DFT results

r2SCAN on HSE06 geometries predicts that a substitutional iron impurity at the germanium site in rutile GeO₂ (P4₂/mnm) (charge -1, spin 5/2, about D2h symmetry, nucleus: Ge with 6 O at 1.83 to 1.92 Å, 3.44 Å from the atom with the most spin, mean of 4 alike) has a C_Q(⁷³Ge) of 25.6 MHz and a local spin population from Voronoi analysis of 0.003 electrons.